Calculated properties

| crystal | symmetry | theory | isotropic shear modulus μ (Hill approximation) [GPa] | polycrystalline Young's modulus (Hill) [GPa] | ν<sub>VRH</sub> | longitudinal acoustic velocity (polycrystalline average) [km s⁻¹] | shear sound speed (polycrystalline) [km s⁻¹] |
|---|---|---|---|---|---|---|---|
| AlGa<sub>2</sub>ScN<sub>4</sub> | Cmmm, no. 65 | DFT-PBEsol | 151.1 | 372.0 | 0.231 | 8.634 | 5.109 |